Simulation summary

Calculations on the (11-20) face of rhombohedral In₂CS (#160) (3.8 Å film) with LDA yield an ionization potential of 5.44 eV.
Calculations on the (010) face of monoclinic gallium aluminum antimonide Ga₂Al₃Sb₅ (#8) (4.4 Å film) with PBE yield an ionization potential of 5.01 eV.
Calculations on the (110) face of B1 CsI (8.1 Å film) with LDA yield an ionization potential of 5.16 eV. In the lab, CsI (Pm-3m) shows an ionisation energy of 6.45 eV (photoelectric threshold).
With LDA, we obtain for the (110) face of cubic NbCoPb intermetallic (#216) (10.6 Å film) an ionization potential of 4.53 eV.
Calculations on the (010) face of orthorhombic MgGeP₂ (#33) (16.3 Å film) with PBE yield an ionization potential of 5.44 eV.
With r²SCAN, we obtain for a free-standing 2D crystal of rhombohedral Bi₂Te₂Se (#166) (2 layers) an ionization potential of 5.20 eV.
With optB88-vdW, we obtain for a free-standing 2D crystal of rhombohedral SnP₂S₆ (#146) (1 layer) an ionization potential of 6.15 eV.
With PBEsol, we obtain for the (11-20) face of rhombohedral sodium tantalum niobium oxide Na₂TaNbO₆ (#148) (8.2 Å film) an ionization potential of 6.52 eV.
Calculations on the (0001) face of hexagonal GeO₂ (5.8 Å film) with HSE06 yield an ionization potential of 9.37 eV.
With PBEsol, we obtain for the (110) face of zinc blende HgS (16.7 Å film) an ionization potential of 5.54 eV. When HgS (phase not stated) is measured, the ionisation energy is 5.9 eV (photoelectric threshold).
Calculations on the (100) face of orthorhombic titanium tungsten oxide TiWO₅ (#31) (5.7 Å film) with PBEsol yield an ionization potential of 7.05 eV.
With PBEsol, we obtain for the (001) surface of BaAg2TiSe4 (I222) (12.6 Å film) an ionization potential of 5.07 eV.
With PBEsol+U, we obtain for the (010) surface of NaCoF4 (Cmmm) (3.6 Å film) an ionization potential of 7.97 eV.
Calculations on the (11-20) surface of NaSbSSe (R3m) (10.2 Å film) with HSE06@PBE yield an ionization potential of 5.02 eV.
With PBEsol, we obtain for a sheet of SnZrS4 an ionization potential of 6.51 eV.
Calculations on a film with its surfaces parallel to the (001) planes of zirconium oxide ZrO₂ (about 8 Å thick, with S for the outermost O) with PBE+SOC yield an ionization potential of 6.46 eV.
With PBE, we obtain for the (11-20) surface of Al2GaNP2 (P3m1) (3.6 Å film) an ionization potential of 5.51 eV.
Calculations on the (010) face of monoclinic hafnium zirconium oxide HfZrO₄ (#7) (5.2 Å film) with HSE06 (remark: doubtful: the cells may differ in a second way, such as a distortion that only some of them made, so their differences needn't come from the stated change) yield an ionization potential of 8.38 eV.
Calculations on the (11-20) face of rhombohedral tin germanide SnGe (#166) (4.3 Å film, hydrogen-capped) with LDA yield an ionization potential of 5.07 eV.
Calculations on a free-standing 2D crystal of monoclinic SnPtS₂Se₂ (#12) (1 layer) with rev-vdW-DF2 yield an ionization potential of 6.19 eV.
Calculations on a free-standing 2D crystal of tetradymite-type Sb₂SeTe₂ (1 layer) with HSEsol yield an ionization potential of 5.22 eV.
With HSE06@PBE, we obtain for the (11-20) face of CuPt-ordered GaAlAs₂ (10.1 Å film) an ionization potential of 5.49 eV.
With PBE0@PBE, we obtain for the (11-20) face of trigonal cadmium zinc sulfide CdZnS₂ (#156) (5.9 Å film) an ionization potential of 7.22 eV.
With PBE+D3(BJ), we obtain for a free-standing 2D crystal of monoclinic BiSbSeTe₂ (#12) (1 layer) an ionization potential of 5.10 eV.
Calculations on the (110) face of zinc blende GaSb (#216) (4.3 Å film) with LAK yield an ionization potential of 4.90 eV. Experiment gives it an ionisation energy of 4.76 eV (single crystal, (110) face, photoelectric threshold).
With WC, we obtain for the (100) face of orthorhombic barium cadmium arsenide Ba₂CdAs₂ (#36) (9.1 Å film) an ionization potential of 3.43 eV.
With PBE+D3(BJ), we obtain for a sheet of ZrSSe (P3m1) (2 layers) an ionization potential of 5.77 eV.
Calculations on the (100) surface of Mg5SSe3Te (Imm2) (8.6 Å film) with AM05 yield an ionization potential of 5.33 eV.
With PBE, we obtain for the (11-20) face of rhombohedral Ga₄P₂AsSb (#160) (6.1 Å film) an ionization potential of 5.05 eV.
Calculations on a free-standing 2D crystal of rhombohedral Sb₂Te₃ (#166) (2 layers) with PBEsol+D3(BJ) yield an ionization potential of 4.74 eV.
Calculations on the (11-20) surface of CuPt-ordered Ga2PAs (R3m) (8.0 Å film) with PBEsol yield an ionization potential of 5.09 eV.
With PBE, we obtain for the (11-20) face of trigonal strontium zinc nitride SrZn₂N₂ (#164) (3.6 Å film) an ionization potential of 3.16 eV.